First-principles data

BiPd6Sc (P4/mmm) was studied in SevenNet-l3i5 (machine-learned potential), where its lowest optical phonon frequency at Γ (imaginary shown as negative) equals 63.52 cm^-1.

Within DFT (PBEsol), Zn2Co5Fe (I4/mmm) is found to have an electronic density of states near the Fermi level (within about 0.2 eV) of 0.814 states/eV per atom, a spin polarisation near the Fermi level of -52.87 % and a max. atomic spin moment ms of 2.578 μB.